DFT results

Q: What does r2SCAN+rVV10 give for Li3VO4 [P-43m]?
A: The bulk modulus is 75 GPa.

Task: estimate the DFT-r2SCAN result for CsW9N12 [P-62m].
Answer: bulk modulus 134 GPa

Task: estimate the DFT-r2SCAN result for ordered Ba0.5Sr0.5Hf0.25Zr0.75O3 [P2_1/c].
Answer: bulk modulus 160 GPa

Q: What does DFT-r2SCAN give for Ti2SiSe2 [P-3m1]?
A: The bulk modulus is 34 GPa.

Task: estimate the r2SCAN+D4 result for MoTeSe [P-3m1].
Answer: bulk modulus 42 GPa

Task: estimate the DFT-r2SCAN result for CaBeF4 [I41/amd].
Answer: bulk modulus 81 GPa

Q: What does DFT-r2SCAN give for ScTi2Tc4 [R-3m]?
A: The bulk modulus is 201 GPa.

Task: estimate the DFT-r2SCAN result for YHfN2 [R-3m].
Answer: bulk modulus 221 GPa